reaction Zr(N(CH3)2)2(Cp)* → Zr(N(CH3)2)(Cp)* + N(CH3)2* on Si-terminated ZrSi2(021) (axes c < a < b) by r²SCAN+rVV10//rev-vdW-DF2 (remark: the same calculation in rev-vdW-DF2 missed its lab check; the barrier may be far too high, as the path may not begin at the reactant's lowest pose) -> activation energy (Ea) relative to the adsorbed reactant state 0.22 eV
the reaction Ir(EtCp)(cod)* → Ir(cyclo[C(CHCH3)CHCHCHCH])(cod)* + H* on Ir(111) precovered with 5.6 NH per nm², 1.61 nm² cell, cod: 1,5-cyclooctadiene by harmonic transition-state theory on RPBE//rev-vdW-DF2 (remark: the layer has a lower arrangement that the search missed; the layer rearranges into a lower form than its reference; the search may have missed a lower arrangement of the layer; may be too fast, as any rise to the separated fragments isn't counted) -> log10 of the probability of reaction per impinging gas molecule at 300 °C, provided the layer does not block it -22.2
melt-quenched amorphous InGaZnO4 (quench rate 3 K/ps), In atom (neighbours O at 2.08, 2.15, 2.19, 2.24 and 2.30 Å; nearest metal Zn at 3.08 Å; 2.65 Å from the defect) at interstitial H (charge +1; as a hydroxyl; nearest metals Zn at 2.4 Å, In at 2.6 Å, In at 2.7 Å, Zn at 2.9 Å and Zn at 3.0 Å) by HSE06 ΔSCF on r²SCAN geometries (remark: not checked against measurements; a learned potential made the glass; without the cell's charged background, about 0.2 eV higher per unit of positive charge) -> In 3d BE shift vs. mean In BE of the defect-free film 0.52 eV
wurtzite Al0.67Sc0.33N with B on 16.7% of the cation sites, (0001) film at +1% biaxial strain, one quasi-random Al24Sc16B8N48 cell, single domain by DFT (LDA) (remark: not checked against measurements) -> second-order elastic constant C11 258 GPa, second-order elastic constant C12 140 GPa, second-order elastic constant C13 123 GPa, second-order elastic constant C33 167 GPa, second-order elastic constant C44 99 GPa
clean Ge(001)-2×1, strained by −1.5% in its plane, reaction Si2H6(g) → Si2H5* + H* (dissociative adsorption) at the two atoms of one dimer (bare Ge and bare Ge), 2.48 nm² cell by transition-state theory on rev-vdW-DF2//r²SCAN+rVV10 (remark: r2SCAN+rVV10 missed its lab check on barriers) -> log10 r (r in s⁻¹ per free site), from the gas phase at 1 Torr and 300 °C -0.3, log10 r (r in s⁻¹ per free site), from the gas phase at 1 Torr and 400 °C 0.0, log10 r (r in s⁻¹ per free site), from the gas phase at 1 Torr and 500 °C 0.2, log10(k/s⁻¹) from the adsorbed state at 300 °C 7.5, log10(k/s⁻¹) from the adsorbed state at 400 °C 8.2, log10(k/s⁻¹) from the adsorbed state at 500 °C 8.8
the gas-phase dissociative electron attachment e⁻ + AlFCl → AlCl⁻ + F by r²SCAN-D4//ωB97X-D3(BJ) (remark: not checked against measurements) -> thermochemical reaction threshold ΔE(0 K) 4.58 eV
an isolated pair of neutral Al and I atoms, lowest electronic state found, classical scattering by the repulsive part of the potential, by centre-of-mass energy by scalar-relativistic LDA (remark: not checked against measurements) -> momentum transfer cross-section σmt at a collision energy of 100 eV 4.14 Å², momentum transfer cross-section σmt at a collision energy of 300 eV 2.40 Å², momentum transfer cross-section σmt at a collision energy of 1000 eV 1.22 Å², momentum transfer cross-section σmt at a collision energy of 3000 eV 0.575 Å²
pristine (0001) facet of Ru, ordered monolayer of the alkyne C8H6 (R-C≡CH → RCC* + ½ H2, R = phenyl), Γ = 3.97 molecules nm⁻², 2/cell by rev-vdW-DF2 (remark: not checked against measurements) -> average reaction energy per adsorbate (uncoated surface and gas as reference, negative = favourable) -2.88 eV, reaction energy per unit area relative to the uncoated surface and gas-phase molecules (negative = favorable) -11.4 eV/nm², substrate work function before coating 5.34 eV
AbA BcB-stacked WSe2 bilayer at 0° twist, strain: +1% biaxial, stacking order: bottom → top, anions: uppercase by r²SCAN+rVV10 (remark: not checked against measurements) -> calculated band-gap energy 1.31 eV
clean Si(001)-(2×1) surface, reaction SiH3CH3(g) → SiH2CH3* + H* (dissociative adsorption) at neighbouring atoms of two dimers in one row (bare Ge and bare Ge), A = 2.36 nm² per surface cell by r²SCAN+rVV10 -> ZPE(TS) − ZPE(adsorbed state) -0.06 eV, ΔE_ZPE of the TS with respect to the separated reactants -0.04 eV, zero-point vibrational contribution to ΔE_ads in the pre-reaction state 0.02 eV
isolated neutral Sc–Ga diatomic system, lowest electronic state found, unrestricted calculation by scalar-relativistic r²SCAN -> Nα − Nβ at R = 2 Å 4, Nα − Nβ at R = 2.2 Å 4
complexation equilibrium [Cu(H2O)4]⁺ + C3H3N2⁻ ⇄ [Cu(C3H4N2)(OH)] + 3 H2O in water, ligand, in any protonation state: pyrazole by DLPNO-CCSD(T)/CBS//B3LYP-D4 plus ωB97M-V/SMD solvation with no outer waters (remark: the same calculation in ωB97M-V/SMD missed its lab check; the method's mean absolute error on like measurements is 9.5 log units) -> log K for binding at 25 °C 22.9
OH⁻-induced Si–Si cleavage of Si(SiH3)2F-SiH3 in water (cluster model for Si), 1 M etchant, 3 more waters treated explicitly, associative channel by PBE0-D3(BJ)/SMD//B3LYP-D4 (remark: this method missed its lab check; in ωB97M-V/SMD it lies below a neighboring minimum, so is no barrier from that side) -> ΔG‡(TS1) vs. separated reactants (Si–O formation + H transfer, 25 °C) 21.3 kJ/mol
OH on an outer site of N in free-standing monolayer MoSi2N4 by rev-vdW-DF2 (remark: such values missed their lab check) -> charge-state transition level (1+/0) referenced to the VBM -0.18 eV, charge-state transition level (1+/0) under the CBM 1.94 eV, ε(+1/0) vs. vacuum -5.76 eV
gas-phase protolysis MoH2Cp2 + HCl → MoHCp2Cl + H2 by ωB97X-D3(BJ) -> internuclear distance R(H–H) of the bond created in the second product 0.76 Å, Mayer BO (new H-H bond, product 2) 1.00
HfCl4 adsorption complex on clean Au(111), intact molecule, surface coverage 0.86 nm^-2 by rev-vdW-DF2 (remark: the same calculation in r2SCAN+rVV10 missed its lab check; the real surface's reconstruction is left out) -> E_ads (negative for stable adsorption) -0.42 eV
benzene adsorbed on bare monoclinic ZrO2(-111), intact molecule, surface coverage 0.75 nm^-2 by r²SCAN+rVV10 -> shortest C_ads–Zr_surf bond distance 3.03 Å
substitutional defect La_Mo in an unsupported 2H-MoS2 sheet one monolayer thick by hybrid DFT (HSE06) (remark: the spin is unsure; such sites, shapes and spins missed their lab check) -> total magnetic moment (spin only) in charge state +1 2 μ_B
HCN adsorbed on the Rh(211) surface by rev-vdW-DF2 -> smallest bond length between C of the adsorbate and Rh of the surface 2.08 Å, smallest bond length between N of the adsorbate and Rh of the surface 2.02 Å, r(C–H) within the adsorbate 1.11 Å, r(C–N) within the adsorbate 1.37 Å
F_O in amorphous In-Ga-Zn-O (In:Ga:Zn = 4:2:3), at an O site with original In–O bond lengths of 2.05, 2.10 and 2.11 Å, EF at the CBM, referenced to ½F2 and ½O2 by HSE06 (relaxed in HSE06) (remark: a learned potential made the glass; not checked against measurements; one site in one model) -> formation energy in charge state +1 -1.07 eV, formation energy in charge state -1 0.23 eV
gas-phase dissociative ionization e⁻ + Hdmae → NMe2 + CH2CH2OH⁺ (rearranged) + 2 e⁻, parent molecule: 2-dimethylaminoethanol by B2GP-PLYP-D3(BJ)//ωB97X-D3(BJ) (remark: this method's mean absolute error is over its lab check's limit) -> thermochemical reaction threshold ΔE(0 K) 9.68 eV
wurtzite-structure AlN containing 4.17 at.% strontium and 4.17 at.% germanium relative to total cations, cell and ions relaxed to zero stress, single Al44Sr2Ge2N48 SQS cell by r²SCAN+rVV10 -> mean Bader charge on Al atoms 2.50 e, mean Bader charge on Sr atoms 1.40 e, mean Bader charge on Ge atoms 2.07 e, mean Bader charge on N atoms -2.43 e
MgO, Na dopant on a Mg site, most stable geometry for each charge state by HSEsol (remark: the supercell may bias an open shell's anisotropy; not checked against measurements) -> formation energy sensitivity to equibiaxial tensile strain in the (001) plane for the defect with charge 0, ∂E_form/∂ε -77 meV/%, rate of change of the formation energy with uniaxial-stress tensile strain along [110], q = 0, lowest value over orientations -51 meV/%, strain derivative of the defect formation energy for uniaxial stress along [110] (tensile strain positive), charge state 0, maximum over defect orientations -20 meV/%
zinc blende AlN with Zn on 12.5% of the cation sites and compensating vacancies on 4.17% of the N sites, stress-free, one quasi-random Al42Zn6N46 cell by DFT (LDA) (remark: not checked against measurements) -> energy relative to the wurtzite-type (B4) structure 66.3 meV per formula unit